Computed values

r²SCAN gives a Ge atom occupying a Si lattice site in tetragonal HfRh4SiZn2 (P4/mmm) (site fraction 1/4) a substitution energy of 0.67 eV. TASK gives a Cd atom occupying a Sn lattice site (site 1 of 3) in tetragonal AgBa2Pt3Sn4 (P-4m2) (site fraction 1/16) an average DOS within approximately ±0.4 eV of the Fermi level of 0.447 states/eV per atom. HISS predicts that a (0001)-cut slab of CoRu4 (parent-cubic {111} orientation, thickness of about 11 Å, with replacement of the outermost ruthenium by iridium) (remark: doubtful) has a WF of 5.41 eV. PET-OMat-S (machine-learned potential) predicts that Sc5HfN6 (C2/m) (remark: without LO-TO splitting) has a highest phonon wavenumber at q = 0 (without LO–TO splitting) of 619 cm^-1. HSE predicts that a neutral Li vacancy in hexagonal lithium potassium sulphate (42 atoms per supercell) has a theoretical largest gap near EF of 7.023 eV, a theoretical energy separation between the highest filled and lowest empty states of 0.000 eV, a total spin magnetic moment of the cell of 1 μ_B and a largest atomic spin magnetic moment of 0.124 μ_B. r²SCAN predicts that a neutral Si vacancy in tetragonal MgMnSi (P4/nmm) (24 atoms per supercell) has an average DOS within approximately ±0.4 eV of the Fermi level of 0.525 states/eV per atom, a degree of spin polarisation around EF of -12.31 %, a total spin magnetic moment of the cell of 23.17 μ_B and a largest atomic spin magnetic moment of 3.188 μ_B. HSE gives Zr substituting for Ti in TiTaWAl (F-43m) (1 in 8) a substitution energy of 0.46 eV. GGA-PBEsol predicts that a (110)-oriented surface of tetragonal AgSc4Zn (P4/mmm) (6.9 Å thick film) has a surface formation energy of 1.20 J/m2.